Simulation summary

We ran OFR2 on a neutral In-on-La antisite in La2Pd4InAl3 [C222] (30-atom cell, from the pure elements) (remark: doubtful: it includes the strain energy of another functional's geometry) and found that its formation energy is 2.48 eV.

When a La-on-Y substitution (14-fold site) in Y6AuAg5 [P2/m] (site fraction 1/12) is calculated with r²SCAN, the density of states within about 0.4 eV of the Fermi energy is 0.686 states/eV per atom.

We ran r²SCAN on a Si-on-As substitution (site 1 of 3) in Ga5PAs3Sb [R3m] (site fraction 1/12) and found that its substitution energy is 1.10 eV.

We ran r²SCAN on a (0 0 1)-oriented surface of CaCo4Sn6 [I-42m] (film thickness 9.3 Å) and found that its mean distance to the closest neighbouring atom is 2.576 angstrom, its distance between the top and bottom atomic planes of the slab is 8.835 angstrom and its smallest interatomic separation is 2.456 angstrom.

When a (101) film of Pt4AgCu5 (about 8 Å thick ({501} on the underlying tetragonal axes), with Co for the outermost Cu) is calculated with GGA-PBEsol, the calculated energy band gap is 0.00 eV.

When a (0 1 0)-oriented surface of Ca2AlSi [Amm2] (film thickness 19.9 Å) is calculated with r²SCAN, the E_vac − EF is 3.41 eV.

We ran r²SCAN on TiCoCu2 [P4/mmm] and found that its density of states within about 0.4 eV of the Fermi energy is 1.012 states/eV per atom.

When a two-dimensional structure of WMo2SSe5 [Cm] (2 ML) is calculated with r2SCAN+D3(BJ), the CBM effective mass is 0.48 m_e.

We ran r2SCAN+D3(BJ) on a (1 0 0)-oriented surface of RbMgSb [P4/nmm] (film thickness 21.8 Å) and found that its E_vac − E_VBM is 3.55 eV.

When a Hf-on-Nb substitution in Nb2PdSi2 [P4/mbm] (site fraction 1/12) is calculated with r²SCAN, the density of states within about 0.4 eV of the Fermi energy is 0.509 states/eV per atom.

We ran r²SCAN on MnFe4 [R-3m] (remark: doubtful: the cell isn't fully relaxed) and found that its density of states within about 0.4 eV of the Fermi energy is 0.913 states/eV per atom, its electron spin polarization in an energy window around EF is -42.37 % and its highest spin magnetic moment among all atomic sites is 3.260 Bohr magnetons.

When a neutral Cu vacancy in AgCuNiSn [P2_1/m] (32-atom supercell, referenced to the pure elements) is calculated with optPBE-vdW (remark: doubtful: it includes the strain energy of another functional's geometry), the formation energy is -0.22 eV.

When a neutral Sr vacancy in SrRh4P3 [P4/mmm] (32-atom cell, from the pure elements) is calculated with r²SCAN, the formation energy is 3.26 eV.

We ran v2-sregTM on CrMoAs2 [Pmc21] and found that its density of states within about 0.2 eV of the Fermi energy is 0.767 states/eV per atom.

We ran TASK on a Sb-on-S substitution in CsIrS2 [P6_3/mmc] (site fraction 1/16) (remark: doubtful: the moment doesn't fit the electron count, so bands are partly filled on this k-mesh) and found that its total spin magnetic moment of the cell is 0.791 Bohr magnetons and its highest spin magnetic moment among all atomic sites is 0.121 Bohr magnetons.

When the (010) surface of AgCdAlTe3 [Cm] (4.4 Å film) is calculated with HISS+SOC, the electron affinity (EA) is 3.00 eV.

We ran PBEsol+DMFT on Mn5Al8 [R3m] and found that its long-time d-shell moment in the paramagnet (maximum over sites) is 0.774 Bohr magnetons and its largest instantaneous d-shell magnetic moment is 2.103 Bohr magnetons.

When Pt3In2 [P6_3/mmc] is calculated with HISS (remark: doubtful), the density of states within about 0.4 eV of the Fermi energy is 0.142 states/eV per atom.

We ran r²SCAN on Sb2Si3S9 [P6_3/m] and found that its atomic volume is 26.8 Å³/atom.

When AuAg4Al [Cmmm] is calculated with EAM (force field) (remark: doubtful: it relaxed to a cell whose proportions differ from the given one's by over 8%), the atomic volume is 16.8 Å³/atom.

When a (1 0 1)-oriented surface of Y3Ni2Zn [P4/mmm] (film thickness 6.5 Å) is calculated with GGA-PBEsol, the specific surface energy is 1.55 J m⁻².

We ran GGA-PBEsol on a (11-20)-oriented surface of Hf2Ta2C3 [R3m] (film thickness 8.0 Å) and found that its density of states within about 0.2 eV of the Fermi energy is 0.616 states/eV per atom.

We ran rev-vdW-DF2 on W3Se2S3Te [Cm] (remark: doubtful) and found that its CBM effective mass is 0.51 m_e.

We ran GGA-PBEsol on Y6Ir3CoNi2Zn3 [Imm2] and found that its atomic volume is 18.6 Å³/atom.

We ran PET-OMat-S (machine-learned potential) on Ta4TiWMo10 [Cmmm] and found that its polycrystalline transverse sound velocity is 2.530 km/s and its Debye temperature from elastic wave velocities is 333.7 K.

When a (1 0 0)-oriented surface of NaFe2Sb2 [I4/mmm] (film thickness 6.9 Å) is calculated with SevenNet-l3i5 (machine-learned potential), the specific surface energy is 0.63 J m⁻².

We ran r²SCAN on the (10-10) surface of Zr6Ga2Al [P-62m] (6.5 Å film) and found that its mean distance to the closest neighbouring atom is 2.807 angstrom, its distance between the top and bottom atomic planes of the slab is 4.633 angstrom and its smallest interatomic separation is 2.775 angstrom.

We ran PET-MAD-S 1.6 (machine-learned potential) on Sb2Ga2STe4Se [Cm] (remark: doubtful: it includes the strain energy of another functional's geometry) and found that its formation energy from the elements is -0.25 eV/atom.

When a Se-on-S substitution (site 2 of 5) in TaW3S5Te3 [Pm] (site fraction 1/10) is calculated with r2SCAN+rVV10, the a-axis lattice constant is 5.757 angstrom, the unit-cell parameter b is 3.341 angstrom, the lattice constant c is 13.41 angstrom, the mean dopant–neighbour distance over the 3 closest atoms is 2.566 angstrom and the per-atom volume change ΔV/V0 is 1.200 %.

When Ge substituting for Si (next to 6 Ti) in WTi5C4Si2 [P3m1] (1 in 8) is calculated with HSE, the substitution energy is -0.06 eV.

When a (1 1 0)-oriented surface of Sr3Ca4Zn [P4/mmm] (film thickness 13.7 Å) is calculated with r²SCAN, the E_vac − EF is 2.67 eV.

We ran PET-OMat-S (machine-learned potential) on a neutral Au vacancy in Ba2AgAuAs2 [P-6m2] (24-atom supercell, referenced to the pure elements) and found that its formation energy is 0.78 eV.